DFT results

formula, symmetry, theory, result
TaNb2Mo5, I4/mmm, r²SCAN, unscreened plasma energy of the conduction electrons 7.68 eV; unscreened plasma energy (minimum over polarisation directions) 7.43 eV; first (lowest) plasmon energy 11.07 eV; negative of the ratio of the real to the imaginary part of the permittivity at 633 nm 0.13; solar absorptance α_s (opaque) 33 %; luminous transmittance of a 10 nm thick film 18 %
Ru1 Ti1 Zr1, #129, r²SCAN, 4d-projected electron count per Zr site in the occupied bands 3.1; centre of gravity of the occupied Zr 4d states with respect to the Fermi energy -1.78 eV; 3d-projected electron count per Ti site in the occupied bands 2.8; centre of gravity of the occupied Ti 3d states with respect to the Fermi energy -1.62 eV; 4d-projected electron count per Ru site in the occupied bands 7.4; centre of gravity of the occupied Ru 4d states with respect to the Fermi energy -2.65 eV
Ag1 Ga1 O4 Pd1, #74, r²SCAN, mean Ag Bader volume 18.6 Å3; mean Pd Bader volume 11.9 Å3; mean Ga Bader volume 7.4 Å3; mean O Bader volume 11.3 Å3
B2 Rh5 Sb1 Sc2, #127, r²SCAN, ratio of absorption cross-section to particle volume for a small sphere suspended in water at wavelengths of 400 to 700 nm 13 μm²/μm³; ratio of absorption cross-section to particle volume for a small sphere suspended in water at wavelengths of 700 to 1350 nm 5.3 μm²/μm³
Cr2 Ni1 Rh6, #69, r²SCAN, mean atomic volume 13 Å^3/atom
C21H25NO6, P1, r2SCAN+rVV10, energy separation between the two highest valence bands 0.02 eV
Cu3ZnF8, Cm, r2SCAN+U, maximum spin moment within an atomic sphere 0.81 μ_B
Bi8 La10 O27, #1, r2SCAN shifted to the HSE06 gap, long-wavelength index of refraction 2.12; optical dielectric constant 4.49; n at 589 nm 2.20; Δn (long-wavelength limit) 0.055; 589 nm birefringence 0.071; direct absorption onset at α = 1 μm⁻¹ 3.26 eV
Mn1 Mo1 Sc2, #99, r²SCAN, E_form 0.1 eV per atom
cubic Laves phase YbCo₂, -, r²SCAN, imaginary part of the interband dielectric function at 0.5 eV 56; imaginary part of the interband dielectric function at 0.75 eV 57; imaginary part of the interband dielectric function at 1 eV 63; imaginary part of the interband dielectric function at 1.25 eV 46; imaginary part of the interband dielectric function at 1.5 eV 34; imaginary part of the interband dielectric function at 2 eV 25
Au3InAl, P21/m, r²SCAN, ρ × λ (worst axis) 14.3 ×10⁻¹⁶ Ω m²
Li3 Np1 Se6 Y2, #12, r2SCAN shifted to the HSE06 gap, "calculated onset energy in excess of the band gap E_g 0.45 eV; direct absorption onset at α = 10 μm⁻¹ 2.69 eV; absorption coefficient at 589 nm from direct transitions 0.22 per μm; ideal solar cell efficiency η (thickness L = 0.5 μm, direct absorption) 14.7 %"